Simulation summary

[PET-MAD-S 1.6 (machine-learned potential)] Li2Cu2SeTe (space group P-6m2, no. 187): elastic stiffness constant C44 = 4.74 GPa, Voigt-Reuss-Hill Poisson ratio ν_VRH = 0.388, longitudinal wave velocity of the polycrystalline aggregate = 3.389 km s⁻¹, polycrystalline transverse sound velocity = 1.449 km s⁻¹, Debye temperature (elastic) = 183.7 K
[PET-OMAD-S (machine-learned potential)] fluorite-type SrCl2 (space group Fm-3m, no. 225): elastic stiffness constant C44 = 9.75 GPa, Voigt-Reuss-Hill Poisson ratio ν_VRH = 0.325, longitudinal wave velocity of the polycrystalline aggregate = 4.185 km s⁻¹, polycrystalline transverse sound velocity = 2.133 km s⁻¹, Debye temperature (elastic) = 235.8 K [experimental value: C44 = 9.45 GPa (fluorite, single crystal, 300 K, ultrasonic), Poisson's ratio = 0.328 (fluorite, 300 K, Hill average from single-crystal constants, resonance), longitudinal speed of sound = 4.284 km/s (fluorite, single crystal, 298 K, isotropic Hill average from single-crystal elastic constants, Brillouin scattering), transverse speed of sound = 2.173 km/s (fluorite, single crystal, 298 K, isotropic Hill average from single-crystal elastic constants, Brillouin scattering), Debye temperature = 224 K (fluorite, calorimetric, from low-temperature specific heat)]
[r²SCAN] PtNiAl2 (space group Fm-3m): elastic stiffness constant C44 = 107.2 GPa, Voigt-Reuss-Hill Poisson ratio ν_VRH = 0.375
[MACE-MPA-0 (machine-learned potential)] YPdAl5 (space group P4/mmm, no. 123): elastic stiffness constant C44 = 69.72 GPa, Voigt-Reuss-Hill Poisson ratio ν_VRH = 0.204, longitudinal wave velocity of the polycrystalline aggregate = 6.505 km s⁻¹, polycrystalline transverse sound velocity = 3.966 km s⁻¹, Debye temperature (elastic) = 494.2 K
[PET-OMat-S (machine-learned potential)] BaCd2 (space group P6/mmm) (remark: doubtful: it relaxed to a cell whose proportions differ from the given one's by over 8%): elastic stiffness constant C44 = 10.00 GPa, Voigt-Reuss-Hill Poisson ratio ν_VRH = 0.347, longitudinal wave velocity of the polycrystalline aggregate = 2.486 km s⁻¹, polycrystalline transverse sound velocity = 1.203 km s⁻¹, Debye temperature (elastic) = 123.5 K
[MACE-MPA-0 (machine-learned potential)] NbHf2SiC4 (space group P3m1, no. 156): elastic stiffness constant C44 = 35.70 GPa, Voigt-Reuss-Hill Poisson ratio ν_VRH = 0.373, longitudinal wave velocity of the polycrystalline aggregate = 5.018 km s⁻¹, polycrystalline transverse sound velocity = 2.256 km s⁻¹, Debye temperature (elastic) = 311.6 K
[MACE-MPA-0 (machine-learned potential)] Ru4PtAl5 (space group P4/mmm, no. 123): elastic stiffness constant C44 = 107.1 GPa, Voigt-Reuss-Hill Poisson ratio ν_VRH = 0.267, longitudinal wave velocity of the polycrystalline aggregate = 6.264 km s⁻¹, polycrystalline transverse sound velocity = 3.534 km s⁻¹, Debye temperature (elastic) = 488.8 K
[PET-MAD-S 1.6 (machine-learned potential)] Ag5Cu (space group P-3m1, no. 164): elastic stiffness constant C44 = 29.76 GPa, Voigt-Reuss-Hill Poisson ratio ν_VRH = 0.337, longitudinal wave velocity of the polycrystalline aggregate = 3.729 km s⁻¹, polycrystalline transverse sound velocity = 1.849 km s⁻¹, Debye temperature (elastic) = 242.7 K
[GGA-PBEsol] HfVCN (space group P-6m2, no. 187): elastic stiffness constant C44 = 130.6 GPa, Voigt-Reuss-Hill Poisson ratio ν_VRH = 0.261, longitudinal wave velocity of the polycrystalline aggregate = 6.904 km s⁻¹, polycrystalline transverse sound velocity = 3.925 km s⁻¹, Debye temperature (elastic) = 600.2 K
[PET-MAD-S 1.6 (machine-learned potential)] Ti3Nb3Al2C4 (space group P-3m1, no. 164): elastic stiffness constant C44 = 140.7 GPa, Voigt-Reuss-Hill Poisson ratio ν_VRH = 0.215, longitudinal wave velocity of the polycrystalline aggregate = 7.863 km s⁻¹, polycrystalline transverse sound velocity = 4.739 km s⁻¹, Debye temperature (elastic) = 660.9 K
[PET-OMAD-S (machine-learned potential)] Mg4HgS2Se3 (space group R3m, no. 160): elastic stiffness constant C44 = 12.76 GPa, Voigt-Reuss-Hill Poisson ratio ν_VRH = 0.373, longitudinal wave velocity of the polycrystalline aggregate = 4.169 km s⁻¹, polycrystalline transverse sound velocity = 1.874 km s⁻¹, Debye temperature (elastic) = 214.7 K
[PET-OMat-S (machine-learned potential)] La2Zn3NiAl2 (space group P3m1, no. 156): elastic stiffness constant C44 = 36.74 GPa, Voigt-Reuss-Hill Poisson ratio ν_VRH = 0.292, longitudinal wave velocity of the polycrystalline aggregate = 4.301 km s⁻¹, polycrystalline transverse sound velocity = 2.333 km s⁻¹, Debye temperature (elastic) = 282.0 K
[PET-OMAD-S (machine-learned potential)] BaAs (space group P-6m2, no. 187): elastic stiffness constant C44 = 16.28 GPa, Voigt-Reuss-Hill Poisson ratio ν_VRH = 0.302, longitudinal wave velocity of the polycrystalline aggregate = 3.182 km s⁻¹, polycrystalline transverse sound velocity = 1.694 km s⁻¹, Debye temperature (elastic) = 172.6 K
[PET-MAD-S 1.6 (machine-learned potential)] InGa4AlSb6 (space group P3m1, no. 156): elastic stiffness constant C44 = 21.89 GPa, Voigt-Reuss-Hill Poisson ratio ν_VRH = 0.259, empirical Vickers hardness estimate = 4.157 GPa, longitudinal wave velocity of the polycrystalline aggregate = 3.991 km s⁻¹, polycrystalline transverse sound velocity = 2.277 km s⁻¹, Debye temperature (elastic) = 242.4 K
[MACE-MPA-0 (machine-learned potential)] CsRbLu2O4 (space group P-6m2, no. 187): elastic stiffness constant C44 = 32.42 GPa, Voigt-Reuss-Hill Poisson ratio ν_VRH = 0.254, longitudinal wave velocity of the polycrystalline aggregate = 4.480 km s⁻¹, polycrystalline transverse sound velocity = 2.571 km s⁻¹, Debye temperature (elastic) = 329.1 K
[GFN1-xTB (tight binding)] Ga4PAs2Sb (space group I-42m, no. 121): elastic stiffness constant C44 = 38.29 GPa, Voigt-Reuss-Hill Poisson ratio ν_VRH = 0.286, empirical Vickers hardness estimate = 4.477 GPa, longitudinal wave velocity of the polycrystalline aggregate = 4.503 km s⁻¹, polycrystalline transverse sound velocity = 2.464 km s⁻¹, Debye temperature (elastic) = 280.8 K